{"formula": "NpO5PTl", "sg": "C2/c, monoclinic", "xc": "r²SCAN+U", "absolute local spin moment on Np including SOC [Bohr magnetons]": 2.40, "total spin moment (SOC included) [μB per formula unit]": 2.88}